First-principles data

A Ga atom (bonded to 5 O; 3.70 Å from the defect) at interstitial H (charge +1; as a hydroxyl; nearest metals Zn at 2.3 Å, Zn at 2.4 Å, Zn at 2.4 Å, Zn at 2.6 Å and Ga at 3.6 Å) in amorphous Ga-Zn-O with Ga:Zn = 1:1 was studied in HSE06 on r2SCAN geometries (remark: such values missed their lab check; a learned potential made the glass), where its ⁷¹Ga QCC (C_Q) equals 12.7 MHz.
The band of the symmetric Ga-C stretch of CH3 bonded to Ga (mixed with the Ga-O stretch of O bonded to Ga and Si; motion of the slab's own bonds; 2 modes per cell) at the reacting site after the step O-SiMe3* + GaMe3 → O-GaMe2* + SiMe4 (earlier: SiMe3(NMe2) binds at O-H and loses NMe2 as HNMe2) on α-cristobalite SiO2(101) with 4.9 single silanols per nm² (1.6 nm² cell) was studied in r2SCAN+rVV10 (remark: not checked against measurements; the product may have lower forms; less sure, as it couples to atoms that were held), where its out-of-plane IR intensity per cell equals 9.0 km/mol.
an intermediate of the gas-phase reaction Ru(C2H5)Cp(CO)2 + SiH3OH → Ru(OSiH3)Cp(CO)2 + C2H6 (singlet, in which the incoming O or N is bound to a CO's carbon; second reactant: a molecular model of a lone silanol, in its smallest model; surface modeled: silica) was studied in ωB97X-D3(BJ), where its S − S(separated reactants) at 298 K and 1 bar equals -169.1 J/(mol K), its r_Ru–H (extra reactant–reactant bond) equals 1.84 Å, its Mayer bond order of the additional Ru–H bond between the two reactants equals 0.20, its r_C–O (extra reactant–reactant bond) equals 1.39 Å, its Mayer bond order of the additional C–O bond between the two reactants equals 0.84 and its r_O–Si (extra reactant–reactant bond) equals 2.64 Å.
Within r2SCAN+rVV10//rev-vdW-DF2, Al(CH3)2Cl* dissociation into Al(CH3)2* and Cl* on Al-terminated Al3Ta(110) with 5.7 preadsorbed I atoms per nm² (supercell area of 1.4 nm²) (remark: the same calculation in rev-vdW-DF2 missed its lab check on clean surfaces' barriers; the layer rearranges into a higher form than its reference, and a lower one may exist; the clean surface was searched harder than the layer; it binds differently on the clean surface; the clean surface's value is doubtful) is found to have an ETS(covered) − ETS(clean), both relative to the gas phase of 0.69 eV.